DFT results

La3Cu3Sb4 [I-43d]
functional: DFT (r2SCAN)
volume per atom: 24 Å³/atom

Cd3BeO4 [P-43n]
functional: hybrid DFT (HSE06)
calculated Eg^dir: 1.43 eV

Lu2AgZn(111) slab [Fm-3m]
functional: DFT (r2SCAN)
surface energy σ: 1.4 J/m²

corundum-type In2O3 [R-3c]
functional: DFT (r2SCAN)
mean specific surface energy of the Wulff polyhedron: 1.42 J/m²
largest {hkl} Wulff area fraction: 42 %
particle flatness (Wulff model): 1.06
elongation of the equilibrium crystal shape: 1
Wadell sphericity of the Wulff polyhedron: 0.95
formation energy at a particle size of 5 nm: -1.688 eV/atom

Ta2IrC2 [I4/mmm]
functional: DFT (PBEsol)
incompressibility: 321 GPa

CaMg3CdTe5 [P2_1]
functional: hybrid DFT (HSE06)
calculated energy gap: 3.1 eV

Ca2CdO3 [C2/m]
functional: hybrid DFT (HSE06)
calculated Eg^dir: 4.21 eV
calculated fundamental gap including spin–orbit effects: 3.94 eV

B3 BeTe, start: HSE06
functional: G0W0@HSE06
lowest direct HSE06+G0W0 bandgap: 5.19 eV
minimum direct gap minus fundamental gap (G0W0 on HSE06): 1.88 eV
measured: smallest direct gap = 4.1 eV (zinc blende, 300 K, optical reflection)

La3ThN4 [Pm-3m], (100) surface
functional: DFT (r2SCAN)
remark: on the LaThN2 side of (100), N next to Th, H to La, N and Th
dissociation barrier of adsorbed NH3 (r2SCAN): 0.28 eV
r²SCAN transition state energy for dissociative chemisorption of NH3: -0.41 eV

NbFe2 [Fd-3m], (110) surface
functional: DFT (r2SCAN)
surface energy σ: 2.7 J/m²

IrB6O12 [R-3]
functional: hybrid DFT (HSE06)
calculated Eg^dir: 2.18 eV
calculated fundamental gap including spin–orbit effects: 1.99 eV

YPaO4 [Fd-3m]
functional: DFT (r2SCAN)
volume per atom: 13 Å³/atom